CdAlSbTe (R3m) by r2SCAN's harmonic phonons, and in part a learned potential's expansion of a structure that it relaxed and DFT didn't => band-gap ZPR with r2SCAN phonons -64 meV, ΔE_g(300 K) vs. the clamped-nuclei gap (r²SCAN phonons) -163 meV, temperature coefficient of the bandgap dE_g/dT around 300 K using r2SCAN phonons -0.453 meV/K